Simulation summary

rev-vdW-DF2//r2SCAN+rVV10 gives the reaction HfCl4 → HfCl3* + Cl* at a full inhibitor layer of butyltrihydroxysilane (bound by Si(nBu)(OH)3 → SiC4H11O3* + ½ H2; 5.1 per nm²) on clean ruthenium (0001) surface (1.57 nm² supercell) (remark: not checked against measurements; the inhibitors move aside, over an unknown barrier; the top may be a constrained point on the way into the layer; the top of the way in, as none of the reaction's own was located) a transition-state energy referenced to the reactants at infinite separation of 0.39 eV and a ΔETS, inhibited minus uninhibited surface, each at its best site of 2.72 eV.

r2SCAN+rVV10 predicts that the reaction O-H* + Si(nPr)Cl3 → O-Si(nPr)Cl2* + HCl (Si(nPr)Cl3 = trichloro(propyl)silane) on amorphous HfO₂ with 6.7 OH/nm² (1.19 nm² supercell) (remark: this method missed its lab check on barriers; a higher saddle may lie on the way; one patch of a glass that a learned potential made; other bonds change too; the saddle may be that of another motion) has a transition-state energy referenced to the reactants at infinite separation of -0.53 eV and a largest on-path barrier, referenced to a local minimum along the path of 0.87 eV.

r2SCAN+rVV10 predicts that the reaction Co(C5H5)* + H2 → CoH* + CpH on amorphous SiO₂ with adsorbed O-Co(C₅H₅)* (OH density 4.1 per nm²) from the reaction of cobaltocene (CoCp2) with O-H* that releases cyclopentadiene (1.45 nm² supercell) (remark: one patch of a glass that a learned potential made; the precursor's own reaction is doubtful; the slab has a lower form) has a qB(reacting Co, TS) from Bader charge analysis of 0.86 e.

r2SCAN+rVV10 gives tetrakis(dimethylamido)hafnium adsorbed on a full inhibitor layer of aniline (bound by aniline → C6H6N* + ½ H2; 3.7 per nm²) on clean copper (110) surface (1.08 nm² supercell) a shortest distance from the molecule's Hf to an inhibitor's H of 3.21 Å, a height of the precursor's Hf relative to the undisturbed layer's topmost non-H atom of 2.2 Å and a net Bader charge of the adsorbed molecule of 0.01 e.

transition-state theory on r2SCAN+rVV10 gives the reaction Y(MeCp)3 → C18H20Y* + H* (by C-H scission, on the surface's metal atoms; Y(MeCp)3 = tris(methylcyclopentadienyl)yttrium) on bare TiN(100) (1.16 nm² cell, gas at 10 Pa) (remark: this method missed its lab check on sticking probabilities; assumes that the H is carried off) a log10 of the site-normalised net rate (s⁻¹) at 150 °C, parallel reactions not considered of 1.0, a log10 of the site-normalised net rate (s⁻¹) at 250 °C, parallel reactions not considered of 0.6, a log10 of the site-normalised net rate (s⁻¹) at 350 °C, parallel reactions not considered of 0.4 and a log10 of the site-normalised net rate (s⁻¹) at 450 °C, parallel reactions not considered of 0.2.

optB88-vdW//r2SCAN+rVV10 gives the reaction Ru(EtCp)* + H2 → RuH* + EtCpH on amorphous MoO3 with 4.1 OH per nm² (a model of molybdenum's native oxide), carrying the product of O-H* + Ru(EtCp)(dmpd) → O-Ru(EtCp)* + Hdmpd (1.46 nm² supercell) (remark: not checked against measurements; one patch of a glass that a learned potential made; the precursor's own reaction is doubtful) an energy of the separated products relative to the separated reactants of 2.35 eV.

transition-state theory on r2SCAN+rVV10 predicts that trimethylaluminium adsorbed on a full inhibitor layer of aniline (bound by aniline → C6H6N* + ½ H2; 2.7 per nm²) on clean tungsten (110) surface (1.48 nm² supercell) (remark: not checked against measurements; with estimated vibrations) has a log10 of the pre-exponential factor for molecular desorption in s⁻¹ at 250 °C of 19.3.

transition-state theory on r2SCAN+rVV10 gives the reaction Hf(NMe2)4 → C8H23HfN4* + H* (by C-H scission; Hf(NMe2)4 = tetrakis(dimethylamido)hafnium) at a full inhibitor layer of aniline (bound by aniline → C6H6N* + ½ H2; 3.4 per nm²), less one molecule per cell, on bare WC(0001), ending in W (0.88 nm² cell, gas at 10 Pa) (remark: not checked against measurements; assumes that the H is carried off; crowded by its periodic images; the layer has a lower form; with estimated vibrations) a log10 of the site-normalised net rate (s⁻¹) at 150 °C, parallel reactions not considered of 3.4, a log10 of the site-normalised net rate (s⁻¹) at 250 °C, parallel reactions not considered of 1.5 and a log10 of the site-normalised net rate (s⁻¹) at 350 °C, parallel reactions not considered of 0.1.

transition-state theory on r2SCAN+rVV10 gives the reaction [C5H4N]* + Mo(cht)(CO)3 → [C5H4N]Mo(cht)(CO)2* + CO (Mo(cht)(CO)3 = tricarbonyl(cycloheptatriene)molybdenum) at a full inhibitor layer of pyridine (bound by pyridine → C5H4N* + ½ H2; 4.6 per nm²) on bare Mo(110) (1.54 nm² cell, gas at 10 Pa) (remark: not checked against measurements; a higher saddle may lie on the way; from a constrained structure, not a true saddle; with estimated vibrations) a base-10 logarithm of the Arrhenius A factor for reaction from the adsorbed precursor state in s⁻¹ at 250 °C of 9.7.

transition-state theory on rev-vdW-DF2//r2SCAN+rVV10 predicts that MoCl5 adsorbed on a full inhibitor layer of octylphosphonic acid (bound by OctPO3H2 → OctPO3H2*; 4.5 per nm²), less one molecule per cell, on amorphous Al₂O₃ with 7.2 OH/nm² (in-plane cell area 1.11 nm², pressure of the gas 10 Pa) (remark: not checked against measurements; one patch of a glass that a learned potential made; the reference layer relaxed to a lower form; the slab has a lower form; with estimated vibrations) has a log10 θeq of the intact molecule at 400 °C, neglecting reactions of -6.7.

r2SCAN+rVV10 predicts that the reaction N-H* + Hf(NEtMe)4 → N-Hf(NEtMe)3* + HNEtMe (Hf(NEtMe)4 = tetrakis(ethylmethylamido)hafnium) on amorphous Si₃N₄ bearing 4.3 fluorine atoms and 4.3 NH groups per square nanometer (1.16 nm² supercell) (remark: crowded by its periodic images; one patch of a glass that a learned potential made; the slab has a lower form) has a H–N separation at the saddle point for the bond that forms of 1.38 Å, a Hf–N separation at the saddle point for the bond that forms of 2.60 Å, a dTS(N–H) of the bond cleaved in the reaction of 1.25 Å, a dTS(Hf–N) of the bond cleaved in the reaction of 2.19 Å, a lower bound on the saddle-point imaginary frequency of 1118 cm⁻¹ and a zero-point energy difference between the transition state and the separated reactants of -0.03 eV.

transition-state theory on HSE06-D3(BJ)//r2SCAN+rVV10 predicts that the reaction MoOF3* + H2 → MoHF3(OH)* on wurtzite CoO(0001) with 5.7 bridging OH per nm² (a model of cobalt's native oxide), carrying the product of MoOF4 → MoOF3* + F* (1.40 nm² cell, gas at 10 Pa) (remark: not checked against measurements; its electronic state is in doubt; the precursor's own reaction is doubtful; the product can fall back, so it assumes a further step that takes 1 s; with estimated vibrations) has a log10 of the site-normalised net rate (s⁻¹) at 150 °C, parallel reactions not considered of -24.1, a log10 of the site-normalised net rate (s⁻¹) at 250 °C, parallel reactions not considered of -21.6, a log10 of the site-normalised net rate (s⁻¹) at 350 °C, parallel reactions not considered of -19.8 and a log10 of the site-normalised net rate (s⁻¹) at 450 °C, parallel reactions not considered of -18.6.